Simulation summary

- RuSb2 (110) [Pnnm]/GaAs (110) [F-43m] stack: r²SCAN+rVV10 ideal work of separation (W_sep) 0.846 J/m², minimum distance across the interface d_min 2.55 angstrom, interface dipole barrier -0.360 eV
- RuAl2 (111) [Fddd]/SnO2 (110) [P4_2/mnm] stack: r²SCAN+rVV10 ideal work of separation (W_sep) 2.23 J/m², minimum distance across the interface d_min 1.73 angstrom, interface dipole barrier -1.52 eV
- P63/mmc C(0001) on R-3m NaInSe2(10-14): r²SCAN+rVV10 (remark: this method failed a lab check: work of separation) ideal work of separation (W_sep) 0.278 J/m²
- TiIr3 (111) [Pm-3m]/Ru (0001) [P6_3/mmc] stack: r²SCAN+rVV10 ideal work of separation (W_sep) 6.20 J/m², minimum distance across the interface d_min 2.62 angstrom, work function difference (TiIr3 minus Ru) 0.00380 eV